First-principles data

BaCaPb (Pnma), (100) surface; r2SCAN+rVV10 (remark: about 0.6 eV more on a face of like energy); electron affinity (semilocal DFT): 1.70 eV; semi-local DFT ionization potential (IP): 2.18 eV
L12 NbZn$_{3}$ (310) surface; DFT-PBEsol; WF: 4.05 eV
Cu$_{3}$VTe$_{2}$Se$_{2}$ (110) surface (#35); r2SCAN+rVV10; surface energy per unit area: 0.59 J/m2
2H-silicon carbide (#186), start: r²SCAN, carriers: holes; G₀W₀@r2SCAN, with spin-orbit coupling where it matters, averaged at 300 K, over all directions; direction-averaged hole mass from G0W0: 1.17 mₑ; vs experimental value: SiC (α, hexagonal, P63mc): hole mass 1 m_e